First-principles data

1. ilmenite-type NbNaO3 (R-3), (10-11) facet, thickness t = 8.9 Å: DFT (r2SCAN) electron affinity χ 2.52 eV
2. ordered GaSe0.25S0.75 (Cm), atomically thin sheet, 1L nanosheet: PBE0@PBE (remark: doubtful) electron affinity χ 3.06 eV